| crystal | case | functional | result |
|---|---|---|---|
| CuAu-ordered Ga<sub>0.5</sub>Al<sub>0.5</sub>As | substitutional P on the Ga site (P<sub>Ga</sub>), an ordered alloy | r²SCAN | Bader charge of the P atom (defect charge +2) -0.10 e; Bader charge of the P atom (defect charge +1) -0.01 e; Bader charge of the P atom (defect charge 0) -0.20 e; Bader charge of the P atom (defect charge -1) -0.22 e |
| alpha-aluminum oxide | substitutional P on the Al site (P<sub>Al</sub>) | r²SCAN | Bader charge of the P atom (defect charge +2) 3.73 e; Bader charge of the P atom (defect charge 0) 2.16 e; Bader charge of the P atom (defect charge -1) 1.23 e; Bader charge of the P atom (defect charge -2) 0.56 e; Bader charge of the P atom (defect charge -4) -0.78 e |